Q: What does DFT (r2SCAN) give for Al₂CuCa [Cmcm]?
A: The D_calc is 3.30 g/cm3, the decomposition energy ΔEd (compound minus competing phases) is 67 meV atom⁻¹ and the Fermi-level density of states is 0.50 per eV per atom.

Q: What does VASP (PBEsol) give for ZrC (B₁) under conditions of carbon richness 0.5?
A: The {100} facet exposure percentage is 86.5 %, the mean electron work function is 4.18 eV, the work-function spread across facets is 124 meV and the average surface stress is 2.61 N/m.

Task: estimate the DFT (r2SCAN) result for Sr3CaZrO6 [R-3c].
Answer: D_calc 4.85 g/cm3, decomposition energy ΔEd (compound minus competing phases) 45 meV atom⁻¹ and cohesive energy of the solid 6.00 eV atom⁻¹

Task: estimate the r2SCAN+rVV10 result for vacancy-ordered double perovskite thallium zirconium chloride [Fm3̄m].
Answer: electron band mass 2.18 m_0

Task: estimate the VASP (PBE) result for a 700 nm Ga₂₁In₁₅N₃₆ layer (doping level 1E17/cm³) containing Cd impurities.
Answer: defect level above the VBM 0.1519 eV, log₁₀ τ_SRH -3.59 s and PCE 19.5 %

Task: estimate the DFT (r2SCAN) result for the (110) surface plane of Th₂CrN₃ [Immm].
Answer: surface energy γ 1.59 J/m^2

Q: What does DFT (PBE) give for NiTh₂ [I4/mcm]?
A: The mean atomic volume is 24.7 A^3/atom.

Q: What does r2SCAN+rVV10 give for Pb₅O₄I₂ [C2/m]?
A: The mean atomic volume is 24.8 A^3/atom.